Calculated properties

- amorphous In-Ga-Zn oxide (In:Ga:Zn = 10:1:1), nearest metal to an H on metal at interstitial H (charge -1): HSE06 on r2SCAN geometries (remark: such values missed their lab check, which had only other elements; a learned potential made the glass; some sites aren't minima in HSE06; some sites include a lasting rearrangement of the glass; most sites probably have a lower form) size of the quadrupole coupling C_Q of ¹¹⁵In (mean over 24 sites where that is In) 271 MHz, size of the quadrupole coupling C_Q of ¹¹⁵In (lowest of 24 sites where that is In) 151 MHz, size of the quadrupole coupling C_Q of ¹¹⁵In (highest of 24 sites where that is In) 403 MHz, scatter (1σ) of the size of the quadrupole coupling C_Q of ¹¹⁵In (over 24 sites where that is In) 63 MHz, size of the quadrupole coupling C_Q of ¹¹⁵In (mean over the 10 sites where it's bonded to 4 O and 1 H) 298 MHz, size of the quadrupole coupling C_Q of ¹¹⁵In (mean over the 14 sites where it's bonded to 5 O and 1 H) 252 MHz
- amorphous In-Ga-Zn oxide (In:Ga:Zn = 5:1:6), In atom (bonded to 6 O at 2.09 to 2.26 Å), defect-free, quenched sample 7: HSE06 on r2SCAN geometries (remark: such values missed their lab check, which had only other elements; a learned potential made the glass) quadrupole coupling C_Q of ¹¹⁵In 127 MHz
- zincblende BN, complex formed by a nitrogen vacancy and an oxygen dopant on a nitrogen site (V_{N}–O_{N}), charge +1, spin 1/2, about Cs symmetry, nucleus: B with 3 N at 1.54 to 1.61 Å and 1 B at 1.93 Å, 1.93 Å from the atom with the most spin: HSE06 hybrid DFT (remark: this charge is never the stable one; in a test radical the isotropic part was over 25% off the all-electron value) isotropic ¹¹B hyperfine coupling a 91.4 MHz, axial ¹¹B hyperfine coupling b (A∥ = a + 2b) 15.0 MHz
- non-crystalline Ga-Zn oxide of metal composition Ga:Zn = 1:2, Ga atom (bonded to 4 O at 1.82 to 1.89 Å) (the lower in coupling of 2 such), pristine, quenched model 7: HSE06 on r2SCAN geometries (remark: such values missed their lab check; a learned potential made the glass) quadrupole coupling C_Q of ⁷¹Ga 14.5 MHz
- bare Ir(111) surface, ordered monolayer of the alcohol C10H5F17O (R-OH → RO* + ½ H2, R = 1H,1H,2H,2H-perfluorodecyl), 1-molecule cell, 2.24 molecules/nm²: rev-vdW-DF2 (remark: this kind of calculation missed its lab check) monolayer thickness (from the uncoated surface's top atom to the molecules', not counting H) 9.9 Å
- amorphous SiOₓ with x = 1.75 (modelled as Si40O70), reaction Si-O + HBr → Si-Br + H-O of one molecule with one Si-O bond, at one 1.63 Å bond picked as typical, with the attacked Si bonded to 4 O, and the leaving O to 2 Si at an angle of 137° to the bond: PBE0-D3(BJ) on r2SCAN+rVV10 geometries (remark: the same calculation in r2SCAN+rVV10 missed its lab check on reaction energies; the glass is a bond-switching model) reaction energy (from the free gas and the empty glass, negative if favourable) 1.42 eV
- substitutional lanthanum on an tungsten site in a-W₃₉Si₂₃N₃₈, unweighted average over sites: r2SCAN meta-GGA (remark: not checked against measurements; a learned potential made the glass; only 1 site gave a value; sites were chosen for an easy hop of the host's atom) binding energy to a neighbouring W vacancy (positive if they attract) -0.11 eV
- SiGe (F-43m) at a substitutional V doping level of 3.7×10²⁰ cm⁻³ (Ge-site dopant fraction x = 1.56%), ordered alloy, neutral dopants in a periodic supercell, undoped r2SCAN lattice parameters, without SOC: LAK on r2SCAN geometries (remark: not checked against measurements) mean energy of the majority-spin V d level in the valence band (above the valence band edge) -0.44 eV, bottom of the majority-spin V d level in the valence band (above the valence band edge) -1.14 eV, top of the majority-spin V d level in the valence band (above the valence band edge) -0.22 eV, filling of the majority-spin V d level in the valence band 100 %, share on V of the majority-spin V d level in the valence band 54 %
- freestanding ZrO₂ membrane with (-111) faces and 6 cation layers, derived from the monoclinic P21/c polymorph, Zr-site Mg doping at mid-thickness, 1 Mg and 1 vacant O site per 44 Å² of film, uncapped: r2SCAN+rVV10 (remark: not checked against measurements; the k-mesh can miss a band edge) ionisation energy (face with the higher vacuum level) 6.85 eV, ionisation energy (face with the lower vacuum level) 6.71 eV, electron affinity (face with the higher vacuum level) 3.26 eV, electron affinity (face with the lower vacuum level) 3.11 eV, computed band gap (counting any surface states) 3.59 eV
- rearranged form of amorphous Si3N4 with NH2 and NH, one impact of a neutral 25 eV Ne atom, incident along the normal, aimed at a point 0.1 Å from the highest Si atom, on a line that passes 0.60 Å from H 0.7 Å above the top and 0.66 Å from N at the top, slab at 0 K: r2SCAN+rVV10 on r2SCAN geometries (remark: not checked against measurements; a longer run might end differently; one trajectory, not a mean; a learned potential made the glass) lasting energy change (of the relaxed slab and whatever left it, at rest, over the untouched slab and the free projectile) 6.45 eV
- sulfur substituting for silicon at the Σ3 (112)[1-10] symmetric tilt grain boundary in fluorite CoSi₂, A = 1.04 nm² per solute: r2SCAN meta-GGA (remark: not checked against measurements; the fracture surfaces are metastable; the host has moments that may be an artifact) Rice-Wang change in the work of separation per solute atom (negative if embrittling) (solute at its most stable site on either fracture surface) -1.99 eV, change in the work of separation per area (solute at its most stable site on either fracture surface) -0.31 J/m², free-surface segregation energy from a substitutional site in bulk CoSi2 (negative if bound) (solute at its most stable site on either fracture surface) -2.21 eV
- IrSi (space group Pnma), Re migration by the vacancy mechanism, on Ir's site, paired with a vacancy of Ir, axes b < a < c: optB86b-vdW on r2SCAN geometries (remark: not checked against measurements) solute-vacancy binding energy (positive if they attract) 0.09 eV
- a-InGaZnO (In:Ga:Zn = 1:3:6), Ga atom (bonded to 4 O; 3.28 Å from the defect) at an O vacancy holding one H (charge +1; as H on metal; the missing O was bonded to 2 Ga and 2 Zn; nearest metals Zn at 1.8 Å, Ga at 1.9 Å, Ga at 2.4 Å, Zn at 2.4 Å and Ga at 3.5 Å): r2SCAN meta-GGA (remark: not checked against measurements; a learned potential made the glass; without the cell's charged background, about 0.2 eV higher per unit of positive charge; with the core hole its sign may differ) initial-state Ga 1s binding-energy shift (relative to its element's mean in the defect-free film) 0.03 eV, initial-state Ga 1s binding-energy shift (relative to the same atom without the defect) 0.00 eV
- m-ZrO₂, complex formed by a strontium dopant on a zirconium site and a niobium dopant on a zirconium site (Sr_{Zr}–Nb_{Zr}), energetically preferred configuration in each charge state: DD-r2SCAN (remark: the supercell may bias an open shell's anisotropy; not checked against measurements) slope of the formation energy with tensile biaxial strain in the (001) plane (charge -2, Fermi level at the valence band top) -280 meV/%, slope of the formation energy with tensile strain under uniaxial stress along [100] (charge -2, Fermi level at the valence band top) -143 meV/%
- α-quartz SiO2 (space group P3221), Al on Si's site next to interstitial Na, in its lowest form at each charge: r2SCAN meta-GGA (remark: not checked against measurements) relaxation volume (charge 0) 25.3 Å³, slope of the formation energy with tensile biaxial strain in the (001) plane (charge 0) -135 meV/%, slope of the formation energy with tensile strain under uniaxial stress along [100] (charge 0, minimum over orientations) -84 meV/%, slope of the formation energy with tensile strain under uniaxial stress along [100] (charge 0, maximum over orientations) -36 meV/%
- Mo(110) with a (2×1) half-layer of O in threefold hollows, band of the antisymmetric Mo-N stretch of NH bonded to two Mo and N (mixed with the skeletal bend at NH bonded to two Mo and N; one mode per cell) at the reacting site after the step N2H4 → NHNH2* + H* (N2H4 dissociates at a bond to H), supercell cross-section 1.1 nm²: DFT (PBEsol) (remark: not checked against measurements; the product may have lower forms) infrared intensity (per cell, field normal to the surface) 0.0 km/mol
- V at the (11-21)[1-100] symmetric tilt grain boundary in hcp Ru, substituting for Ru on the boundary plane, one solute atom per 0.84 nm²: r2SCAN meta-GGA (remark: this method missed its lab check) segregation energy from a substitutional site in bulk Ru (negative if bound) -0.27 eV
- reactant complex of the gas-phase abstraction Mo(PhMe)2 + H → Mo(cyclo[C(CH2)CHCHCHCHCH])(PhMe) + H2, doublet spin state: ωB97M-V//ωB97X-D3(BJ) (remark: not checked against measurements) enthalpy at 298 K relative to the separated reactants 0.1 kJ/mol
- bare anatase TiO₂(101), reaction Sn(NMe2)4 → Sn(NMe2)3* + NMe2* (dissociative adsorption), slab area 1.16 nm² per cell: r2SCAN+rVV10 (remark: crowded by its periodic images) change in the cell's outward dipole (at the transition state, from the surface before the step) 0.71 e Å
- amorphous SiO2 with one OH group to six Si (modelled as Si36O75H6), reaction Si-OH + CH3OH → Si-OCH3 + H2O of one molecule with one Si-OH bond, mean over 3 typical bonds: r2SCAN+rVV10 (remark: barely checked against measurements; the glass is a bond-switching model; probably about 0.2 eV too low, to judge by coupled cluster on molecules; at some sites a higher saddle may lie on the way) transition-state energy (relative to the free gas and the empty glass) 1.00 eV
- interstitial H in amorphous In-Ga-Sn-Zn oxide (In:Ga:Sn:Zn = 2:1:1:2), charge +1, as a hydroxyl whose O is bonded to Sn at 2.20 Å, Zn at 2.28 Å, In at 2.44 Å, with the next O 2.73 Å from H: r2SCAN meta-GGA (remark: a learned potential made the glass; this method's wavenumbers just missed their lab check) harmonic O-H stretch wavenumber 3745 cm-1, O-H bond length 0.966 Å, Bader charge of H 0.55 e
- C2 dissociation (C2* → 2 C*) over Rh(100): rev-vdW-DF2 C-C distance in the transition state (breaking bond) 1.80 Å, magnitude of the transition state's imaginary frequency (rigid slab) 285 cm-1, net Bader charge on the adsorbate in the transition state -0.73 e, zero-point correction to the forward barrier -0.04 eV
- amorphous phase of GeS₂, one Xe atom, min.-energy site, 1 cell, d(center–nearest atom) = 3.71 Å in pristine glass, min. contact d(Xe···S) = 3.74 Å: r2SCAN+rVV10 (remark: not checked against measurements; a learned potential made the glass) solution energy (from the free gas, negative if bound) -0.43 eV, zero-point correction to the solution energy 0.01 eV
- N_O defect near the interface between amorphous Al₂O₃ and the amorphous In₃GaZn₂O₈ beneath it, within a-Al₂O₃, 0.2 Å beyond interface 1, first shell of 3 Al: r2SCAN meta-GGA (remark: one site in one model; not converged with the cell's size; the same calculation in HSE06 missed its lab check) transition level above valence band of amorphous In3GaZn2O8 (+2/+1) 0.59 eV
- a-InGaZnO (In:Ga:Zn = 2:1:3), Zn atom (bonded to 3 O; to 4 O without the defect; 1.67 Å from the defect) at an O vacancy holding one H (charge -1; as H on metal; the missing O was bonded to 2 In and 2 Zn; nearest metals Zn at 1.7 Å, In at 1.8 Å, Zn at 2.0 Å, In at 2.4 Å and In at 3.5 Å): r2SCAN meta-GGA (remark: not checked against measurements; a learned potential made the glass; it may ionize in a larger cell; metals trap two of the electrons, and in HSE06 such forms are almost never as stable as charge +1; without the cell's charged background, about 0.2 eV higher per unit of positive charge; with the core hole its sign may differ) initial-state Zn 1s binding-energy shift (relative to its element's mean in the defect-free film) 0.65 eV, initial-state Zn 1s binding-energy shift (relative to the same atom without the defect) 0.52 eV
- cubic Al₂Pt (space group Fm-3m), bound F–vacancy pair, with the vacancy on the Al site,, 2-fold Al-coordinated F, one Pt atom transferred from the Pt to the Al sublattice: r2SCAN+rVV10 on rescaled r2SCAN geometries (remark: not checked against measurements; the lowest interstitial has a host atom off its site, which may take a high barrier to reach; in the undisturbed crystal it would dissolve less, bind to vacancies more strongly and perhaps move faster) binding energy of interstitial F to the vacancy (positive if they attract, without zero-point energy) 0.44 eV, binding energy of interstitial F to the vacancy (positive if they attract, with zero-point energy from r2SCAN) 0.43 eV
- the gas-phase oxidative addition Pt(CH3)2(CO)2 + GeH4 → PtH(GeH3)(CH3)2(CO)2: ωB97M-V//ωB97X-D3(BJ) (remark: this method missed its lab check on transition metals' reaction enthalpies) reaction enthalpy at 298 K 25.4 kJ/mol, Gibbs energy of reaction at 100 °C and 1 bar 78.7 kJ/mol, Gibbs energy of reaction at 200 °C and 1 bar 93.4 kJ/mol, Gibbs energy of reaction at 300 °C and 1 bar 108.0 kJ/mol, Gibbs energy of reaction at 400 °C and 1 bar 122.4 kJ/mol
- amorphous InGaZnO₄ slab bearing 6.9 OH per square nanometer of surface, band of the O-H stretch of OH bonded to Ga (one mode per cell) at the reacting site after the step O-SiH2(NHtBu)* + H2O → O-SiH2(OH)* + tBuNH2 (earlier: SiH2(NHtBu)2 binds at O-H and loses NHtBu as tBuNH2), supercell cross-section 1.2 nm²: rev-vdW-DF2 (remark: not checked against measurements; one small patch, and a learned potential made the glass; the product may have lower forms) infrared intensity (per cell, field normal to the surface) 1.9 km/mol
- a-InGaZnO (In:Ga:Zn = 3:2:1), O atom (bonded to 3 In and 1 Zn; 3.00 Å from the defect) at interstitial H (charge -1; as H on metal; nearest metals Ga at 1.6 Å, Zn at 1.8 Å, Ga at 2.9 Å, Ga at 3.2 Å and In at 3.4 Å): LAK on r2SCAN geometries (remark: such values missed their lab check; a learned potential made the glass; usually not the lowest form at this charge) quadrupole coupling C_Q of ¹⁷O -2.13 MHz
- the reaction cyclo[CH(SiCl2)CHCHCHCH]* → cyclo[CH(SiCl)CHCHCHCH]* + Cl* on Si/Ti-terminated Ti5Si3(0001): harmonic transition-state theory on RPBE//rev-vdW-DF2 (remark: the program warned about an electronic state; the path may rise further; only an estimate, as no saddle converged) log10 of the backward rate constant in s⁻¹ (300 °C, per site at unit coverages) 5.2
- clean In₀.₅Ga₀.₅As(110) surface, surface In atom (bonded to 3 As, and to F of the adsorbate; 0.4 Å below the adsorbate-free surface's top heavy atom) beside reacted NF3 (split into F2N (on As) and F (on Ga and In)), surface coverage 0.69 nm⁻²: HSE06 ΔSCF on r2SCAN+rVV10 geometries (remark: its lab check passed, but had no case like this; the alloy is an ordered stand-in; its calibration, in a metal, may not carry over; other products may be lower) core-level In 3d5/2 binding energy (from the vacuum level of the adsorbate-free surface, calibrated to one measured line) 449.33 eV
- clean MgO(100) surface, N atom (bonded to 2 C and Zr) of intact adsorbed Zr(NMe2)4, surface coverage 0.71 nm⁻²: PBEsol ΔSCF on r2SCAN+rVV10 geometries (remark: its lab check passed, but had no case like this) core-level N 1s binding energy (from the vacuum level of the adsorbate-free surface, calibrated to one measured line) 402.08 eV